At the DFT-PBEsol level, ordered Sc$_{0.5}$Ga$_{0.5}$N in R-3m (in the ScInN$_{2}$ lattice) shows a mean distance to the nearest neighbour of 2.269 Å and a mean distance from the Ga site to its 6 nearest neighbours of 2.259 Å.
At the PET-OMAD-S (machine-learned potential) level, CoAl3 in P4/mmm (remark: without LO-TO splitting) shows a highest zone-center phonon of 311 cm⁻¹.
At the DFT-PBEsol level, RbO$_{3}$Cl in R3m shows a computed band gap of 5.1 eV.
According to PET-MAD-S 1.6 (machine-learned potential), Ca$_{3}$AsCl$_{3}$ in Pm-3m has a shear modulus (Hill average) of 27.79 GPa, a Young's modulus (Hill average) of 67.46 GPa, an elastic constant C11 of 92.88 GPa, an elastic constant C12 of 12.48 GPa, an elastic constant C44 of 21.62 GPa and a Poisson's ratio (Hill average) of 0.214.